DFT results

compound, symmetry, case, method, a-axis lattice constant [Å], unit-cell parameter c [Å], mass density [g/cm3], mean nearest-neighbour distance [Å], smallest first-neighbour distance of sulfur [Å], distance from S to its farthest first-shell neighbor [Å]
MgHgS2, P-4m2, [001] axis strained uniaxially by -3%, DFT (PBEsol), 4.162, 5.481, 5.054, 2.468, 2.444, 2.541